{"compound": "Co3V2O8", "space_group": "P-1", "method": "GGA-PBEsol", "lowest optical phonon frequency at Γ (imaginary shown as negative) [cm⁻¹]": 110.8}
{"compound": "KTlI2", "space_group": "R3m", "system": "+1.5% uniaxial strain along [11-20]", "method": "r²SCAN", "lowest optical phonon frequency at Γ (imaginary shown as negative) [cm⁻¹]": 39.20, "direction-averaged optical dielectric constant": 3.654, "mean long-wavelength refractive index": 1.912}
{"compound": "Au5Cd", "space_group": "P-62m", "method": "GGA-PBEsol", "lowest optical phonon frequency at Γ (imaginary shown as negative) [cm⁻¹]": 50.83, "ab-plane electron-phonon resistivity at 300 K [μΩ·cm]": 4.716, "phonon-limited electrical resistivity ρ_c at 300 K [μΩ·cm]": 3.992, "total EPC strength λ": 0.239, "300 K electron mean free path [nm]": 22.13}
{"compound": "cubic NbRhGe", "space_group": "F-43m, #216", "method": "MACE-MPA-0 (machine-learned potential)", "lowest optical phonon frequency at Γ (imaginary shown as negative) [cm⁻¹]": 173.5}